Computed values

formula; system; functional; remark; electric quadrupole coupling constant C_Q of the O-17 nucleus [MHz]; quadrupole asymmetry parameter η
glassy InGaZnO4; "O atom (neighbours Zn at 1.97 Å (which has 4 O), Zn at 2.04 Å (3 O), Zn at 2.07 Å (4 O), In at 2.13 Å (5 O); 2.78 Å from the defect) at an O vacancy (charge 0; the missing O was bonded to 1 Ga and 2 Zn; nearest metals Zn at 1.6 Å, Ga at 1.7 Å, Zn at 1.8 Å, Zn at 2.7 Å and Zn at 3.3 Å)"; LAK on r²SCAN geometries; "such values missed their lab check; a learned potential made the glass"; -2.08; 0.72